| Formula | Space group | Theory | Result |
|---|---|---|---|
| CaAl₂As₂ | No. 166 | DFT-r2SCAN | lattice thermal conductivity along a at 300 K by the Boltzmann equation in r2SCAN 14.77 W/(m K); lattice thermal conductivity along b at 300 K by the Boltzmann equation in r2SCAN 14.77 W/(m K); lattice thermal conductivity along c at 300 K by the Boltzmann equation in r2SCAN 12.48 W/(m K); free path beyond which half of the heat is carried at 300 K by the Boltzmann equation in r2SCAN 43.4 nm; mean lattice thermal conductivity with one isotope of each element at 300 K by the Boltzmann equation in r2SCAN 14.09 W/(m K); share of the heat-carrying phonons' scattering that is by four-phonon collisions at 300 K by the Boltzmann equation in r2SCAN 7.9 % |
| SrLa₂O₄ | No. 227 | DFT-r2SCAN | lattice thermal conductivity along a at 300 K by the Boltzmann equation in r2SCAN 7.95 W/(m K); lattice thermal conductivity along b at 300 K by the Boltzmann equation in r2SCAN 7.95 W/(m K); lattice thermal conductivity along c at 300 K by the Boltzmann equation in r2SCAN 7.95 W/(m K); free path beyond which half of the heat is carried at 300 K by the Boltzmann equation in r2SCAN 97.6 nm; mean lattice thermal conductivity with one isotope of each element at 300 K by the Boltzmann equation in r2SCAN 7.96 W/(m K); share of the heat-carrying phonons' scattering that is by four-phonon collisions at 300 K by the Boltzmann equation in r2SCAN 4.5 % |
| rhodium(III) oxide(II) | - | DFT-r2SCAN | lattice thermal conductivity along a at 300 K by the Boltzmann equation in r2SCAN 44.01 W/(m K); lattice thermal conductivity along b at 300 K by the Boltzmann equation in r2SCAN 51.94 W/(m K); lattice thermal conductivity along c at 300 K by the Boltzmann equation in r2SCAN 50.21 W/(m K); free path beyond which half of the heat is carried at 300 K by the Boltzmann equation in r2SCAN 125.5 nm; mean lattice thermal conductivity with one isotope of each element at 300 K by the Boltzmann equation in r2SCAN 48.81 W/(m K); share of the heat-carrying phonons' scattering that is by four-phonon collisions at 300 K by the Boltzmann equation in r2SCAN 2.0 % |
| KBiO2 | C2/c | DFT-r2SCAN | lattice thermal conductivity along a at 300 K by the Boltzmann equation in r2SCAN 2.22 W/(m K); lattice thermal conductivity along b at 300 K by the Boltzmann equation in r2SCAN 1.24 W/(m K); lattice thermal conductivity along c at 300 K by the Boltzmann equation in r2SCAN 2.32 W/(m K); free path beyond which half of the heat is carried at 300 K by the Boltzmann equation in r2SCAN 28.4 nm; mean lattice thermal conductivity with one isotope of each element at 300 K by the Boltzmann equation in r2SCAN 2.36 W/(m K); share of the heat-carrying phonons' scattering that is by four-phonon collisions at 300 K by the Boltzmann equation in r2SCAN 10.3 % |
| Mg2Si5N8 | Cc | DFT-r2SCAN | lattice thermal conductivity along a at 300 K by the Boltzmann equation in r2SCAN 9.83 W/(m K); lattice thermal conductivity along b at 300 K by the Boltzmann equation in r2SCAN 6.82 W/(m K); lattice thermal conductivity along c at 300 K by the Boltzmann equation in r2SCAN 11.46 W/(m K); free path beyond which half of the heat is carried at 300 K by the Boltzmann equation in r2SCAN 155.0 nm; mean lattice thermal conductivity with one isotope of each element at 300 K by the Boltzmann equation in r2SCAN 9.15 W/(m K); share of the heat-carrying phonons' scattering that is by four-phonon collisions at 300 K by the Boltzmann equation in r2SCAN 9.4 % |
| LaSnSbO₆ | No. 149 | DFT-r2SCAN | lattice thermal conductivity along a at 300 K by the Boltzmann equation in r2SCAN 9.41 W/(m K); lattice thermal conductivity along b at 300 K by the Boltzmann equation in r2SCAN 9.41 W/(m K); lattice thermal conductivity along c at 300 K by the Boltzmann equation in r2SCAN 6.38 W/(m K); free path beyond which half of the heat is carried at 300 K by the Boltzmann equation in r2SCAN 31.6 nm; mean lattice thermal conductivity with one isotope of each element at 300 K by the Boltzmann equation in r2SCAN 8.46 W/(m K); share of the heat-carrying phonons' scattering that is by four-phonon collisions at 300 K by the Boltzmann equation in r2SCAN 3.9 % |
| PbTi3O7 | P21/m | DFT-r2SCAN | lattice thermal conductivity along a at 300 K by the Boltzmann equation in r2SCAN 2.49 W/(m K); lattice thermal conductivity along b at 300 K by the Boltzmann equation in r2SCAN 4.14 W/(m K); lattice thermal conductivity along c at 300 K by the Boltzmann equation in r2SCAN 1.81 W/(m K); free path beyond which half of the heat is carried at 300 K by the Boltzmann equation in r2SCAN 6.4 nm; mean lattice thermal conductivity with one isotope of each element at 300 K by the Boltzmann equation in r2SCAN 2.81 W/(m K); share of the heat-carrying phonons' scattering that is by four-phonon collisions at 300 K by the Boltzmann equation in r2SCAN 10.2 % |
| Ga₂SnTe | No. 122 | r2SCAN+rVV10 | lattice thermal conductivity along a at 300 K by the Boltzmann equation in r2SCAN 9.73 W/(m K); lattice thermal conductivity along b at 300 K by the Boltzmann equation in r2SCAN 9.73 W/(m K); lattice thermal conductivity along c at 300 K by the Boltzmann equation in r2SCAN 8.45 W/(m K); free path beyond which half of the heat is carried at 300 K by the Boltzmann equation in r2SCAN 147.3 nm; mean lattice thermal conductivity with one isotope of each element at 300 K by the Boltzmann equation in r2SCAN 9.47 W/(m K); share of the heat-carrying phonons' scattering that is by four-phonon collisions at 300 K by the Boltzmann equation in r2SCAN 13.4 % |
| titanium orthosilicate | No. 65 | DFT-r2SCAN | lattice thermal conductivity along a at 300 K by the Boltzmann equation in r2SCAN 19.89 W/(m K); lattice thermal conductivity along b at 300 K by the Boltzmann equation in r2SCAN 21.55 W/(m K); lattice thermal conductivity along c at 300 K by the Boltzmann equation in r2SCAN 34.88 W/(m K); free path beyond which half of the heat is carried at 300 K by the Boltzmann equation in r2SCAN 31.4 nm; mean lattice thermal conductivity with one isotope of each element at 300 K by the Boltzmann equation in r2SCAN 25.66 W/(m K); share of the heat-carrying phonons' scattering that is by four-phonon collisions at 300 K by the Boltzmann equation in r2SCAN 6.0 % |
| W₇MoSe₁₆ | No. 187 | r2SCAN+D4 | lattice thermal conductivity along a at 300 K by the Boltzmann equation in r2SCAN 47.90 W/(m K); lattice thermal conductivity along b at 300 K by the Boltzmann equation in r2SCAN 47.90 W/(m K); lattice thermal conductivity along c at 300 K by the Boltzmann equation in r2SCAN 2.00 W/(m K); share of the heat-carrying phonons' scattering that is by four-phonon collisions at 300 K by the Boltzmann equation in r2SCAN 2.0 %; free path beyond which half of the heat is carried at 300 K by the Boltzmann equation in r2SCAN 186.5 nm; mean lattice thermal conductivity with one isotope of each element at 300 K by the Boltzmann equation in r2SCAN 34.27 W/(m K) |
| AgCuCdSiTe₄ | No. 82 | DFT-r2SCAN | lattice thermal conductivity along a at 300 K by the Boltzmann equation in r2SCAN 2.20 W/(m K); lattice thermal conductivity along b at 300 K by the Boltzmann equation in r2SCAN 2.20 W/(m K); lattice thermal conductivity along c at 300 K by the Boltzmann equation in r2SCAN 1.89 W/(m K); free path beyond which half of the heat is carried at 300 K by the Boltzmann equation in r2SCAN 91.8 nm; mean lattice thermal conductivity with one isotope of each element at 300 K by the Boltzmann equation in r2SCAN 2.12 W/(m K); share of the heat-carrying phonons' scattering that is by four-phonon collisions at 300 K by the Boltzmann equation in r2SCAN 18.5 % |
| InGa₂P₃ | No. 9 | r2SCAN+rVV10 | lattice thermal conductivity along a at 300 K by the Boltzmann equation in r2SCAN 41.19 W/(m K); lattice thermal conductivity along b at 300 K by the Boltzmann equation in r2SCAN 36.93 W/(m K); lattice thermal conductivity along c at 300 K by the Boltzmann equation in r2SCAN 36.49 W/(m K); free path beyond which half of the heat is carried at 300 K by the Boltzmann equation in r2SCAN 454.9 nm; mean lattice thermal conductivity with one isotope of each element at 300 K by the Boltzmann equation in r2SCAN 39.50 W/(m K); share of the heat-carrying phonons' scattering that is by four-phonon collisions at 300 K by the Boltzmann equation in r2SCAN 17.8 % |